Simulation summary

the reaction Al(CH3CH(CH2)CH3)2(N(CH3)2)* → Al(CH3CH(CH2)CH3)(N(CH3)2)* + CH3CH(CH2)CH3* on Al-terminated Al3Ta(110) was studied in rev-vdW-DF2 (remark: this method puts whole depositions too far uphill), where its ΔE_rxn (species adsorbed separately) equals -0.09 eV.
The reaction O-H* + MoO2(acac)2 → O-MoO(OH)(acac)2* (MoO2(acac)2 = bis(acetylacetonato)dioxomolybdenum) on a-Ta2O5 slab with 4.7 surface OH per nm² (lateral cell area: 1.27 nm²) was studied in r²SCAN+rVV10 (remark: not checked against measurements; one patch of a glass that a learned potential made; the slab has a lower form), where its final-state energy with products adsorbed, relative to reactants at infinite separation equals -0.99 eV.
C2H4* + O* -> CH2CH* + OH* on Ru (10-11) was studied in optB88-vdW//rev-vdW-DF2 (remark: not checked against measurements), where its ΔE_rxn (species adsorbed separately) equals 0.34 eV.
Within RPBE//r²SCAN+rVV10, the etch step *NH2 + *NH → *N + NH3(g) (NH3 forming from NH2 and a neighbouring NH; once the site has reacted with 3 HCl) on bare (0001) surface of β-Si3N4 (lateral cell area of 1.50 nm²) (remark: not checked against measurements; the initial surface may have a lower form; the surface is metastable, as it has a lower form) is found to have an energy of reaction with the products at infinite separation of 0.82 eV and a reaction energy to the adsorbed products, before desorption of -0.25 eV.
Within HSE06-D3(BJ)//r²SCAN+rVV10, the etch step (*C)3SiH + F(g) → (*C)3Si• + HF(g) (F• taking H) on H/4H-SiC(0001) at a coverage of one H on every surface Si site (periodic slab with a lateral area of 0.98 nm²) (remark: not checked against measurements; on the hexagonally stacked one of this polytype's two terraces) is found to have an E_rxn (non-interacting products minus non-interacting reactants) of -1.96 eV, a reaction energy from separated reactants to adsorbed products of -2.16 eV and a desorption energy E_des of the volatile product of 0.20 eV.
Within ωB97M-V//r²SCAN+rVV10, the reaction MeSO3H → O3SMe* + H* (by O-H scission; MeSO3H = methanesulfonic acid) on a-HfO2 slab with 6.7 surface OH per nm² (lateral cell area: 1.19 nm²) (remark: not checked against measurements; one patch of a glass that a learned potential made) is found to have a final-state energy with products adsorbed, relative to reactants at infinite separation of -2.16 eV.
the SiH3Cl* → SiH3* + Cl* step on the Si-terminated RhSi(011) slab (MnP prototype, axes b < a < c) was studied in r²SCAN+rVV10//rev-vdW-DF2 (remark: not checked against measurements), where its ΔE_rxn (species adsorbed separately) equals -1.23 eV.
Within rev-vdW-DF2, SiCl3I(a) → SiCl3(a) + I(a) on the Si-terminated (111) face of NiSi2 (remark: not checked against measurements) is found to have a ΔE_rxn (species adsorbed separately) of -1.21 eV.